DFT results

formula & functional & interface energy E$_{int}$ [J m-2] \\
\hline
film of Sc on InGaAs$_{2}$(110) & r2SCAN meta-GGA & -2.84 \\